Computed values

- CaWO4 (I41/a): HSE06 calculated energy gap 5.74 eV
- MgZnGa (P-6m2), (11-20) surface, 13.0 Å film: r2SCAN+D3(BJ) calculated energy gap 0.00 eV
- HfAg(001) slab (P4/nmm, tetragonal), 13.1-Å-thick slab: rev-vdW-DF2 calculated energy gap 0.00 eV
- Li₄SrBi₂(112̄0) slab (R3̄m, rhombohedral), 7.2-Å-thick slab: r²SCAN calculated energy gap 0.72 eV
- La₂Cu₂O₅(100) slab (C2/m, monoclinic), 12.2-Å-thick slab: PBEsol calculated energy gap 0.00 eV
- perovskite RbMnF3 (Pm-3m): HSE06 (remark: not the ground state) calculated energy gap 4.11 eV
- AuNi3In (C2/m): LDA calculated energy gap 0.00 eV
- CrPtNi₃(100) slab (C2/m, monoclinic), 12.7-Å-thick slab: r²SCAN calculated energy gap 0.00 eV
- ScZr₂P(010) slab (Cmcm, orthorhombic), 10.4-Å-thick slab: HSE06 calculated energy gap 0.00 eV
- Ba₂InTe₄ (P2₁/m, monoclinic): SCAN+rVV10 calculated energy gap 0.00 eV
- Al₈As₃PSb₄ (R3̄m, rhombohedral): HSE06 calculated energy gap 0.00 eV
- RuRhAlSi(110) slab (F4̄3m, cubic), 10.4-Å-thick slab: HSE12s calculated energy gap 0.00 eV
- Hf6C3N2O (C2/m), (100) surface, 6.8 Å film: PBEsol calculated energy gap 0.00 eV
- MgZnFe₂Pd₁₂ (I4/mmm, tetragonal): r²SCAN calculated energy gap 0.00 eV
- CaMg₅La₄ (P4/mmm, tetragonal): HSE03 calculated energy gap 0.00 eV
- Ba₃Nb₂CrO₉ (P3̄m1, trigonal): r²SCAN calculated energy gap 0.00 eV
- Bi2Sb4Se4Te5 (Cm), sheet, 2 layers: HISS calculated energy gap 0.61 eV
- CoMg₈ (P6̄2m, hexagonal): PBEsol+DMFT calculated energy gap 0.00 eV
- Sc₂Rh₄ZnCd (P4/mmm, tetragonal): r²SCAN calculated energy gap 0.00 eV
- Hf₃NbC₂Si₂(112̄0) slab (P3m1, trigonal), 8.0-Å-thick slab: PBEsol calculated energy gap 0.00 eV
- VNi2Zn (P4/mmm): HISS calculated energy gap 0.00 eV
- ErSF(100) slab (P4/nmm, tetragonal), 5.6-Å-thick slab: PBEsol (remark: not the ground state) calculated energy gap 0.00 eV
- PbMnBr₄ (P2/m, monoclinic), 2D sheet, 2-layer slab: LDA calculated energy gap 1.95 eV
- LiSnBr₃(112̄0) slab (R3c, rhombohedral), 14.4-Å-thick slab: PBEsol calculated energy gap 2.62 eV
- In4AlPSb4 (Imm2): HISS calculated energy gap 0.68 eV
- Pb6Sn2TeS3Se4 (Cm): HSE06 calculated energy gap 0.75 eV
- IrB(100) slab (P4/nmm, tetragonal), 17.1-Å-thick slab: HISS calculated energy gap 0.00 eV
- HfTi₂SiC₄(112̄0) slab (P3m1, trigonal), 5.0-Å-thick slab: HISS calculated energy gap 1.46 eV
- TiIrCuAl (F4̄3m, cubic): HSE06 calculated energy gap 0.00 eV
- SrYSb (I4/mmm), (001) surface, 8.6 Å film: LDA calculated energy gap 0.00 eV
- ZrHfS3Te (Cm): HSE06+D3(BJ) calculated energy gap 0.00 eV
- Sr₂BiSbV₂O₁₀ (P1, triclinic): HSE06 calculated energy gap 3.73 eV